| crystal | space group | system | functional | remark | result |
|---|---|---|---|---|---|
| TiV15O24 | #1 | - | r2SCAN+U | - | enthalpy of formation -2.6 eV per atom |
| Mg2ScSbO6 | #146 | - | HSE06 | - | calculated direct gap Eg^dir 5.79 eV |
| Zr3TaC4 | #166 | - | r²SCAN | - | rigidity modulus 194 GPa; tensile modulus 464 GPa |
| double perovskite strontium magnesium tungstate | #87 | temperature: 300 | HSE06 | - | lattice thermal conductivity along the c axis at 300 K (BTE, HSE06) 2.52 W/m-K |
| PbZr2O6 | #162 | - | r²SCAN | - | crystal density 6.86 g/cm3; formation energy ΔEcp relative to the most competing phases 143 meV atom⁻¹; atomisation energy per atom 6.14 eV per atom |
| rocksalt barium monosulfide | - | - | time-dependent r2SCAN | - | main peak position of the TDDFT energy-loss function 24.6 eV |
| GeSb3Te6 | #11 | - | HSE06 | - | calculated band-gap energy 0.0 eV |
| Al4B6O15 | #146 | - | the Bethe-Salpeter equation for an X-ray absorption spectrum (on r2SCAN's bands) | at one of O's 5 sites | Bethe–Salpeter O 1s photoabsorption cross section at the lowest-energy peak 1.00 Mb |